trigonal TaNbW$_{2}$S$_{8}$ (space group P3m1), neutral lithium interstitial, vs. pure elements, 36 atoms/cell / rev-vdW-DF2 (remark: doubtful: it includes the strain energy of another functional's geometry) / formation energy -1.0 eV
Cu2PtC6N8H6 (space group P-3m1), Ag substituting for Cu, 1 in 6 / LDA+U / theoretical widest gap near the Fermi level 3.184 eV / theoretical gap between filled and empty levels 3.184 eV
cubic Fr$_{2}$AgTlI$_{6}$ (space group Fm$\bar{3}$m), tin substitutional on thallium, substituted fraction x = 1/4 / DFT (r2SCAN) / lattice constant a 12.05 Å / mean distance from the doped site to its 6 nearest neighbours 2.904 Å / change in volume per atom 0.555 %
rhombohedral Pd$_{2}$AuSi$_{4}$ (space group R$\bar{3}$m), germanium substitutional on silicon (7-fold site), substituted fraction x = 1/28 / AM05 (remark: doubtful: it includes the strain energy of another functional's geometry) / substitution energy 0.3 eV
Ti2WCu (space group P4/mmm), (110) surface, 6.7 Å film / DFT (r2SCAN) / mean distance to the nearest neighbour 2.627 Å / distance between the film's outermost nuclei 4.412 Å / shortest distance between two atoms 2.602 Å
2H β-gallium selenide, tellurium substitutional on selenium, substituted fraction x = 1/16 / r2SCAN+D3(BJ) / lattice constant a 3.773 Å / lattice constant c 16.22 Å / mean distance from the doped site to its 3 nearest neighbours 2.609 Å / change in volume per atom 1.673 %
tetragonal Hf$_{4}$Fe$_{2}$PdPtSb$_{4}$ (space group I$\bar{4}$) / DD-r2SCANH+SOC / theoretical band gap 1.3 eV
(10$\bar{1}$0) hexagonal Zr$_{2}$Co$_{3}$Al surface (space group P6$_{3}$/mmc), 4.4 Å thick film / DFT (PBEsol) / net magnetic moment 0.2 μB/atom
monoclinic ScPb$_{2}$BiO$_{6}$ (space group P2$_{1}$/c), germanium substitutional on bismuth, substituted fraction x = 1/4 / DFT (r2SCAN) / lattice constant a 5.763 Å / lattice constant b 5.780 Å / lattice constant c 9.992 Å / mean distance from the doped site to its 6 nearest neighbours 1.941 Å / change in volume per atom -3.251 %
(110) tetragonal HfZr$_{3}$CN$_{3}$ surface (space group P4mm), 4.6 Å thick film / HISS / density of states within about 0.2 eV of the Fermi level 0.325 states/eV per atom
triclinic HfAt$_{4}$ (space group P$\bar{1}$) / r2SCAN+D3(BJ)-ATM / theoretical widest gap near the Fermi level 1.919 eV / theoretical gap between filled and empty levels 1.919 eV
(100) orthorhombic YWN$_{3}$ surface (space group Ama2), 3.7 Å thick film / HSEsol / ionization energy 4.9 eV
CdHg4Se4Te (space group I-4m2) / MS1 / theoretical band gap 0.0 eV
monoclinic Mg$_{2}$Pb$_{2}$S$_{3}$Se (space group Pm), neutral copper interstitial, supercell size: 32 atoms / hybrid DFT (HSE06) / theoretical widest gap near the Fermi level 1.220 eV / theoretical gap between filled and empty levels 0.000 eV
(001) orthorhombic MgCdO$_{2}$ surface (space group Pmmn), 12.8 Å thick film / r2SCAN+rVV10 / ionization energy 5.0 eV
Zr$_{2}$Co$_{2}$Sn, (100) surface slab, roughly 11 angstroms thick, using the ordered phase's crystallographic axes, outermost cobalt atoms replaced by manganese / HISS / density of states within about 0.2 eV of the Fermi level 0.339 states/eV per atom / spin polarisation near the Fermi level 47.70 % / largest spin moment on one atom 4.400 μB
YPSe$_{4}$, 2D slab / HISS+SOC / theoretical widest gap near the Fermi level 2.678 eV / theoretical gap between filled and empty levels 2.678 eV
ScIn2S4 (space group C2/m) / DFT (LDA) / density of states within about 0.4 eV of the Fermi level 0.469 states/eV per atom
CoNi2Al2, (001) film, about 7 Å thick (on the ordered crystal's own axes), with Ag for the outermost Ni / BLYP / density of states within about 0.2 eV of the Fermi level 0.421 states/eV per atom / spin polarisation near the Fermi level 28.66 % / largest spin moment on one atom 0.240 μB
α-neodymium metaborate / hybrid DFT (HSE06) / theoretical widest gap near the Fermi level 5.617 eV / theoretical gap between filled and empty levels 5.617 eV / largest spin moment on one atom 2.822 μB
K2TeS3 (space group P21/c), Se substituting for Te, 1 in 4 / DD-r2SCANH / theoretical widest gap near the Fermi level 4.205 eV / theoretical gap between filled and empty levels 4.205 eV
cubic PdAl (space group P2$_{1}$3) / DFT (r2SCAN) / lattice constant a 4.865 Å / density 7.695 g/cm³ / mean distance to the nearest neighbour 2.555 Å / mean distance from Pd to its 7 nearest neighbours 2.606 Å; vs expt.: a = 4.867 Å (FeSi type (B20), high-temperature phase); PdAl (rhombohedral, R-3): density 7.75 g/cm³ (298 K, X-ray density, X-ray diffraction)
cubic Ta$_{6}$AlGe (space group Pm$\bar{3}$), lead substitutional on aluminum, substituted fraction x = 1/4 / DFT (LDA) / density of states within about 0.4 eV of the Fermi level 1.028 states/eV per atom
RhPt2Zn4 (space group I4/mmm), Al substituting for Zn, 6.25% Al / DFT (r2SCAN) / lattice constant a 5.802 Å / lattice constant c 6.335 Å / mean distance from the doped site to its 12 nearest neighbours 2.783 Å / change in volume per atom 0.028 %